r²SCAN run on Pd1−xAux (x = 0.746) [Fm-3m, No. 225], random substitutional alloy finished: mean nearest-neighbour Pd–Pd distance = 2.87 Å, average Pd–Au bond length = 2.86 Å, mean nearest-neighbour Au–Au distance = 2.89 Å
r²SCAN run on Sc5SiO5 [C2/m, No. 12], (20-1) surface plane, terminated by a half layer of Sc over O finished: work function φ = 4.70 eV
r2SCAN with HSE06 band edges run on Li4SrP2 [R-3m, No. 166], sodium substituting for strontium (Na(Sr)) finished: acceptor ionization energy (0/−) = 0.04 eV, E_c − ε(0/−) = 1.61 eV
r2SCAN+rVV10 run on Pr2USe5 [Pnma, No. 62], (001) surface plane, terminated by Se over 3 Se (remark: 4f levels left out) finished: mean of the two principal surface stresses (tension positive) = 1.4 N/m
r2SCAN with HSE06 band edges run on CuNbO3 [P2_1/c, No. 14], fluorine substituting for oxygen (F(O)), site 4e at 0.25 0.62 0.01 (remark: further charges may be stable) finished: donor ionization energy (+/0) = 0.01 eV
r²SCAN run on Y5Ir3 [P4/ncc, No. 130], (001) surface plane, terminated by Ir over 4 Y and 4 Ir finished: work function φ = 3.43 eV
r2SCAN+rVV10 with HSE06 band edges run on Hg4BeSe5 [I-4, No. 82], fluorine substituting for selenium (F(Se)), site 8g at 0.08 0.82 0.79, in the growth that favours it most finished: midgap formation energy = 1.10 eV
r²SCAN run on Ca5Ir3O12 [P-62m], neutral Ca vacancy, site 3f at 0.28 0 0, Ca-rich finished: energy of formation = 6.52 eV
HSE06 run on quartz (silica) [P3_221, No. 154], fluorine–carbon defect pair (F(O)–C(O)) (remark: C_O–F_O(+1) has rearranged away from the named sites; C_O–F_O(0) has rearranged away from the named sites) finished: ε(+/0) − E_v = 1.46 eV, donor ionization energy (+/0) = 6.32 eV
r2SCAN+rVV10 with HSE06 band edges run on MgCdTe2 [Pmn2_1, No. 31], fluorine substituting for tellurium (F(Te)), site 2a at 0 0.08 0.37, in the growth that favours it most finished: charge-state +1 formation energy (E_F at the VB maximum) = 0.69 eV, charge-state -1 formation energy (E_F at the VB maximum) = 3.76 eV
r2SCAN+rVV10 run on ScSe2 [P-1, No. 2], (010) surface plane, terminated by Se over Se and Sc finished: E_surf = 0.18 J/m²
r2SCAN+rVV10 run on C26H36Cd2N2S6 [P-1, No. 2], (001) surface plane, terminated by S (out of CS) over H, CdH2 (out of CdCH6), C, 2 C, C, HS, 2 C, 2 C, HS, H, C, 2 C, C, CdCH6, H, CS and CNH2, from the bulk band edges finished: CBM depth below vacuum = 2.25 eV
HSE06 run on Ag2InAlO4 [P-3m1], Sr on Ag's site finished: ε(+/0) − E_v = 1.99 eV, donor ionization energy (+/0) = 0.06 eV
HSE06 run on alpha-Si3N4 [P31c], Si on N's site, site 2a at 0 0 0.29 (remark: further charges may be stable) finished: emission linewidth at 300 K for hole capture by the -1 charge state = 0.64 eV
r2SCAN with HSE06 band edges run on CuScHfSe4 [Imma, No. 74], magnesium substituting for scandium (Mg(Sc)) finished: acceptor ionization energy (0/−) = 0.01 eV, E_c − ε(0/−) = 0.58 eV
r2SCAN+rVV10 run on SrGe2F6 [C2/m, No. 12], (201) surface plane, terminated by F over GeF2 finished: outward relaxation of surface F atoms relative to the slab center = -0.12 Å
r²SCAN run on Co2Pt [C2/m, No. 12], (100) surface plane, terminated by a half layer of Co over CoPt finished: mean of the two principal surface stresses (tension positive) = 1.3 N/m
r2SCAN+rVV10 run on BaLaBi2S6 [P21/c], (011) surface, ending in S over S finished: E_surf = 0.68 J/m²
r2SCAN with HSE06 band edges run on Cu2ZnSiSe2S2 [C2], P on Si's site finished: zero-phonon line for hole capture in charge state 0 = 1.19 eV, reorganisation energy λ for hole capture by a centre of charge 0 = 0.37 eV, average phonon energy ⟨ħω⟩ for hole trapping at a defect of charge 0 = 25 meV, lower limit of the Huang-Rhys parameter for hole capture at q = 0 = 14.5, ΔE_b (classical, nonradiative hole capture, q = 0) = 0.46 eV, peak emission energy E_em for hole capture at charge 0 (if radiative) = 0.82 eV
r²SCAN run on SixTi1−xC (x = 0.923) [F-43m, No. 216], random substitutional alloy finished: enthalpy of mixing = 36.7 meV per atom, interaction parameter Ω = 1.033 eV per shared site, density ρ = 3.28 g cm⁻³, relative volume deviation from Vegard's law = 0.1 %
r²SCAN run on Tm2ReB6 [Pbam, No. 55], (041) surface plane, terminated by B over 2 B finished: E_surf = 2.46 J/m²
r²SCAN run on diamond-cubic carbon [Fd-3m, No. 227], interstitial vanadium diffusion, singly positive finished: barrier to long-range migration in three dimensions = 3.09 eV
r²SCAN run on Mn3Ni2RhP3 [Amm2, No. 38], (010) surface plane, terminated by Mn over P finished: mean of the two principal surface stresses (tension positive) = 0.9 N/m
r2SCAN+rVV10 with HSE06 band edges run on MgCd3S4 [P-43m, No. 215], aluminum substituting for magnesium (Al(Mg)), in the growth that favours it most finished: midgap formation energy = -0.76 eV
r2SCAN+rVV10 run on tin(IV) iodate [P-1, No. 2] finished: exfoliation energy per unit area = 43.5 meV Å⁻², energy per atom required to isolate a layer from the bulk = 80 meV per atom, rigid-layer exfoliation energy = 53.9 meV Å⁻²
HSE06 run on MgAs2 [I4_122, No. 98], (211) surface plane, terminated by a half layer of As over Mg, from the bulk band edges finished: IP = 5.69 eV
r²SCAN run on Ba3Nb6Si4O26 [P-62m, No. 189], (0001) surface plane, terminated by 6 O over 3 Nb, from the bulk band edges finished: CBM depth below vacuum = 5.46 eV
r²SCAN run on Heusler ScPd2Al [Fm-3m], (111) surface, ending in Pd over Al finished: work function φ = 4.32 eV
r²SCAN run on hafnon (hafnium silicate), vacancy–fluorine defect pair (V(Si)–F(O)) (remark: F_O–v_Si can rearrange into a lower defect) finished: metastable ε(−/2−) − E_v = 1.50 eV, metastable ε(2−/3−) − E_v = 1.93 eV
r2SCAN with HSE06 band edges run on CdBeS2 [Pna21], interstitial S, in the growth that favours it most finished: midgap formation energy = 2.11 eV
r2SCAN+rVV10 run on C6H6BrClKNO3S [P2_1/c, No. 14] finished: exfoliation energy per unit area = 15.7 meV Å⁻², energy per atom required to isolate a layer from the bulk = 13 meV per atom, ionization potential (IP) of the isolated layer = 6.23 eV, depth of the monolayer conduction band minimum below the vacuum level = 2.84 eV, overall nucleus-to-nucleus thickness of the 2D sheet = 15.95 Å
r2SCAN+rVV10 run on Ge2O3(SO4) [Pmn21], (010) surface, ending in O (out of 3 O) over S, 2 O (out of 3 O) and O finished: E_cleav = 14.0 meV Å⁻², offset of occupied surface levels above the VB edge = 0.26 eV, mean of the two principal surface stresses (tension positive) = 0.2 N/m